First-principles data

Calculations on a germanium dopant on a niobium site (Ge(Nb)) in Nb2AlC MAX phase (P63/mmc, no. 194) (1 in 16) with DFT-r2SCAN yield a substitution energy E_sub of 4.40 eV. With mTASK, we obtain for orthorhombic Mg2CdS2Se (Cmc21, no. 36) a harmonic average of the effective mass of holes over crystal directions of 0.935 m₀ and a median optical excitation energy of 9.085 eV. Calculations on tetragonal Zr2AgAl(100) (I4/mmm, no. 139) (6.4 Å film) with DFT-r2SCAN yield an electron work function of 3.83 eV. Calculations on tetragonal NbNiAl2 (P4/mmm, no. 123) with PET-OMat-S (machine-learned potential) yield an isotropic shear modulus μ (Hill approximation) of 86.63 GPa, a Young's modulus (Voigt–Reuss–Hill average) of 219.0 GPa, a C11 of 286.3 GPa, a C12 of 72.55 GPa, a C13 of 116.2 GPa and a C33 of 211.1 GPa. Calculations on hexagonal YMn6Ge6 (P6/mmm, no. 191) with DFT-r2SCAN yield a volume of 14.5 A^3/atom. Calculations on triclinic MoPt2SeS4Te (P1, no. 1) with MS-B86bl (remark: doubtful: it includes the strain energy of another functional's geometry) yield an enthalpy of mixing ΔH_mix from the Cm end members MoPt2Se5Te and MoPt2S5Te of -2.321 meV atom⁻¹. Calculations on hexagonal BaPd6Ge4 (P-6m2, no. 187) with HSEsol yield a D(E) averaged from about 0.4 eV below to about 0.4 eV above EF of 0.349 states/eV per atom. Calculations on a neutral missing oxygen atom (v(O)) (next to 3 La and 1 Zr) in orthorhombic La2ZrO5 (Cmcm, no. 63) (32-atom cell) with DFT-HSE06 yield a calculated widest band gap in the vicinity of the Fermi level of 3.686 eV and a calculated E_gap (HOMO-LUMO) of 1.475 eV. With DFT-r2SCAN, we obtain for monoclinic V2CoNi3 (C2, no. 5) a D(E) averaged from about 0.4 eV below to about 0.4 eV above EF of 0.989 states/eV per atom and an enthalpy of mixing ΔH_mix from the Immm end members VNi2 and VCo2 of 33.57 meV atom⁻¹. With PET-OMAD-S (machine-learned potential), we obtain for a neutral missing silver atom (v(Ag)) (5-fold site) in tetragonal Ba2AuAg3Sn4 (P-4m2, no. 115) (30-atom cell, from the pure elements) a defect formation enthalpy ΔHf of 0.67 eV. Calculations on a platinum dopant on an iridium site (Pt(Ir)) (next to 1 Co and 6 La) in rhombohedral La6Ir2CoAu (R3, no. 146) (1 in 6) with r2SCAN+rVV10 yield a substitution energy E_sub of -0.70 eV. Calculations on O substituting for P (next to 3 Ca and 4 Zn) in Ca2Zn2P3 (P-1) (1 in 12) with DFT-HSE06 (remark: doubtful: a missing or small moment may come from starting with too little spin, or none) yield a calculated widest band gap in the vicinity of the Fermi level of 0.334 eV, a calculated E_gap (HOMO-LUMO) of 0.000 eV, a total magnetic moment per cell of 0.000 μ_B and a maximum local spin moment of 0.000 μ_B. With DFT-PBEsol, we obtain for a neutral La vacancy (12-fold site) in La3Al4Si6 (P-3m1) (52-atom cell) a D(E) averaged from about 0.4 eV below to about 0.4 eV above EF of 0.340 states/eV per atom. With MS2, we obtain for monoclinic PdAuSn8 (P2/c, no. 13) a D(E) averaged from about 0.4 eV below to about 0.4 eV above EF of 0.400 states/eV per atom. Calculations on a manganese dopant on a silicon site (Mn(Si)) in B20 NiSi (P213, no. 198) (1 in 16) with DFT-PBEsol yield a substitution energy E_sub of -0.30 eV. Calculations on monoclinic Ba2N2Cl (C2/c, no. 15) with DFT-PBEsol yield a volume of 22.9 A^3/atom.